Compound; Symmetry; System; Functional; Remark; Result
AlGaN2(10-10)–PtIn2 interface; -; -; DFT (r2SCAN); -; interface energy 1.87 J/m²
Hf3GeO8; I-42m, tetragonal; Al_Ge, under the most favorable growth conditions for the defect; r2SCAN with HSE06 band edges; -; "formation energy with Fermi level at valence band top (charge 0) 2.12 eV; formation energy with Fermi level at valence band top (charge -1) 3.00 eV"
Ga2Ca3N4; C2/c, monoclinic; Ga_i; r2SCAN with HSE06 band edges; -; "emission peak if radiative (electron capture at charge +2) 0.60 eV; emission width at 300 K (electron capture at charge +2) 0.59 eV"
amorphous Al40O60; -; Cr_Al, average over sites, Fermi level at the valence band maximum, μ_Cr from bcc Cr and μ_Al from fcc Al; DFT (r2SCAN); "the same calculation in HSE06 failed its lab check; a learned potential made the glass"; "formation energy (charge +3) 3.09 eV; formation energy (charge +2) 2.17 eV; formation energy (charge +1) 1.93 eV; formation energy (charge 0) 2.84 eV; formation energy (charge -1) 6.38 eV"
Pd4BaSbAs2; P4/mmm, tetragonal; -; DFT (r2SCAN); -; elastic constant (C44) 18.2 GPa
B-Ta2O5; C2/c; Re on Ta's site; r2SCAN with HSE06 band edges; -; emission width at 300 K (hole capture at charge +1) 0.66 eV
PtIrCoTa; Pmmm, orthorhombic; -; DFT (r2SCAN); -; "field gradient Vzz (Pt) -8.76 ×10²¹ V/m²; field gradient's asymmetry (Pt) 0.80"
Pt3MnTi2; P4/mmm, tetragonal; -; DFT (r2SCAN); -; "field gradient's asymmetry (Ti) 0.00; quadrupole coupling size (Ti) 0.288 MHz; highest NQR line (Ti) 0.062 MHz"